{"compound": "delafossite AlAgO₂", "space_group": "R3̄m", "system": "+2.4% (101̄0) biaxial strain", "method": "r2SCAN+D4", "lowest optical phonon at the zone centre (negative if imaginary) [cm⁻¹]": 97.41, "mean electronic relative permittivity": 5.393, "long-wavelength refractive index (mean over directions)": 2.322}
{"compound": "orthorhombic ordered Ta₀.₅Nb₀.₅As₀.₅P₀.₅", "space_group": "Imm2", "method": "r²SCAN", "volume [Å³/atom]": 17}